Calculated properties

- aluminium monosulfide (AlS) (P63/mmc), temperature: 600, bands: hse06, doping: 19: Boltzmann transport with scattering in proportion to the density of states (r2SCAN's bands fitted to HSE06's, with spin-orbit coupling) n-type Seebeck coefficient S (10¹⁹ cm⁻³, 600 K, DOS-proportional scattering) -347 μV/K, thermoelectric power for 10¹⁹ holes/cm³ at 600 K in the DOS scattering model 424 μV/K